Computed values

- BaZn$_{2}$GaP [I4mm], neutral vacant P site, supercell size: 25 atoms: WC mean density of states in a window of roughly ±0.4 eV centred on E$_{F}$ 0.272 states/eV per atom
- Mg$_{2}$WPd$_{9}$ [P4/mmm], Sn-on-Mg substitution, substituted fraction x = 1/8: GAM (remark: doubtful: it includes the strain energy of another functional's geometry) energy of substitution -0.98 eV
- NbMo2ReS8 [Pmm2], P substituting for S (next to 1 Mo and 2 Re), 1 in 16: r2SCAN meta-GGA (remark: doubtful: it includes the strain energy of another functional's geometry) energy of substitution 0.29 eV
- MgZr$_{3}$Pt$_{2}$PdIn$_{2}$ [Cm], neutral Zr interstitial, 27 atoms per supercell, pure elements as reference: r2SCAN meta-GGA ΔE$_{f}$ 3.54 eV